Calculated properties

- SrGaP2O8 in C2/m: r2SCAN meta-GGA average Sr-site bond length (10 nearest neighbors) 2.791 Å